Simulation summary

Within HISS, N replacing O, plus added H, near the interface of an amorphous HfO$_2$ layer on amorphous InGaZn$_4$O$_7$ (depth in a-InGaZn$_4$O$_7$ = 2.7 Å, relative to interface 1) (remark: one site in one model; one charge is only metastable; the passivant doesn't stay bonded at the defect; includes a wider rearrangement of the stack; an unsure charge correction; its depth differs with its charge; the same calculation in HSE06 missed its lab check) is found to have an E$_t$ − E$_v$ (+4/+3), a-InGaZn$_4$O$_7$ of 5.02 eV.
N substituting for O near the a-Al$_2$O$_3$/a-InGaZn$_4$O$_7$ interface (site in the amorphous Al$_2$O$_3$ film, 0.3 Å off interface 1, bonds to 1 aluminum, 1 gallium and 2 zinc) was studied in HSE06 hybrid DFT (remark: one site in one model; a metastable level; includes a wider rearrangement of the stack; this method missed its lab check), where its E$_t$ − E$_v$ (0/-1), a-InGaZn$_4$O$_7$ equals 1.22 eV, its trap level (0/-1) below E$_C$ of a-InGaZn$_4$O$_7$ equals 1.25 eV, its E$_t$ − E$_v$ (0/-1), a-Al$_2$O$_3$ equals 1.09 eV and its trap level (0/-1) below E$_C$ of a-Al$_2$O$_3$ equals 4.34 eV.